{"compound": "titanium disilicide", "space_group": "Cmcm", "system": "cleavage on the (011) plane, C49 structure, a < c < b, corrugated cleavage plane with the two sides interlocking by 0.40 Å, Si-terminated on both sides", "method": "RPBE on rescaled r²SCAN geometries", "remark": "not checked against measurements; this cut was chosen for its relaxed work, and a flat one may break fewer bonds", "ideal work of separation W_sep to create two unrelaxed surfaces [J/m²]": 3.16, "rigid-block cohesive strength estimated at the separation of maximum traction in r2SCAN [GPa]": 29.8}
{"compound": "molybdenum phosphide", "space_group": "P-6m2", "system": "cleavage on the (11-20) plane, structure type WC, layer spacing d = 1.62 Å at the cleavage plane, two Mo–P-terminated surfaces", "method": "r2SCAN", "remark": "not checked against measurements; r2SCAN probably overstates the clean faces' magnetism", "ideal work of separation W_sep to create two unrelaxed surfaces [J/m²]": 5.66, "ideal cleavage strength (rigid separation) [GPa]": 40.7, "opening δ at σ_max [Å]": 0.6, "rigid separation energy per cut bond [eV]": 1.58}
{"compound": "fcc rhodium(111) electrodes sandwiching roughly 10 Å of melt-quenched Ta2N", "system": "energy minimum of 3 small configurations, bottom-up stacking, close-packed rows parallel, lead orientations aligned", "method": "r2SCAN", "remark": "this method missed its lab check; a learned potential made the glass; the film has at least partly crystallized; it has moments that may be an artifact", "W_sep,rigid at the weakest cut [J/m²]": 3.47, "work of separation after relaxation at the weakest rigid cleavage plane [J/m²]": 3.20, "unrelaxed W_ad, lower Rh/Ta2N [J/m²]": 6.25, "unrelaxed work of separation of the Ta2N/upper Rh interface [J/m²]": 6.44}